DFT results

crystal	space group	functional	wavenumber of the most intense infrared band (HSE06) [cm-1]	IR intensity of the strongest mode (HSE06) [km/mol per formula unit]	HSE06 total integrated infrared absorption intensity per unit volume [km/mol per Å³]	strongest IR line intensity normalized to the sum of all IR intensities, calculated with HSE06 [%]	highest zone-centre vibrational wavenumber from HSE06, excluding the LO shift [cm-1]
Ac2Si2S7	P-1	DFT-HSE06	480	603	19.42	12	593
SrCaNCl	R3m, rhombohedral	DFT-HSE06	284	1845	30.72	72	418